First-principles data

compound  space group  case  method  remark  result
gaseous GaMeF2⁺  -  doublet, cation of: difluoro(methyl)gallium  ωB97X-D3(BJ)  -  zero-point energy correction 1.030 eV; lowest harmonic wavenumber ν̃_min 67 cm⁻¹; largest harmonic wavenumber 3233 cm⁻¹
silicon(IV) oxide  P3_121, trigonal  α-quartz type, relaxed shear deformation along [-12-1-3] on (01-11)  r2SCAN  the indices depend on the axes' setting, which may be turned 180° about c from the usual one  normal strain ε_n across the shear plane at γ = 42% -5.3 %; normal strain ε_n across the shear plane at γ = 43% -5.6 %; normal strain ε_n across the shear plane at γ = 43.8% -5.8 %; normal strain ε_n across the shear plane at γ = 44.6% -6.1 %; normal strain ε_n across the shear plane at γ = 45.5% -2.3 %
gas-phase ligand exchange Ru(C2H5)Cp(CO)2 + Al(CH3)3 → Ru(CH3)Cp(CO)2 + Al(C2H5)(CH3)2  -  -  PW6B95-D3(BJ)//ωB97X-D3(BJ)  not checked against measurements; a lower saddle may exist  singlet TS enthalpy at 298 K with respect to the isolated reactants (step 2 of 2) 119.0 kJ mol⁻¹
amorphous InGaZnO4  -  In atom (with a share of the trapped electrons; neighbours O at 2.14, 2.18, 2.30 and 2.32 Å; nearest metal Ga at 2.61 Å; 1.52 Å from the defect) at an O vacancy holding one H (charge -1; as H on metal; the missing O was bonded to 1 In, 1 Ga and 1 Zn; nearest metals In at 1.5 Å, Ga at 1.6 Å, Ga at 2.6 Å, Ga at 3.5 Å and Ga at 3.6 Å)  r2SCAN  such values missed their lab check, which had only other elements; a learned potential made the glass; the structure isn't a minimum in HSE06; metals trap two of the electrons, and in HSE06 such forms are almost never as stable as charge +1  ¹¹⁵In quadrupolar coupling constant C_Q -272 MHz; asymmetry parameter η of the electric field gradient tensor 0.55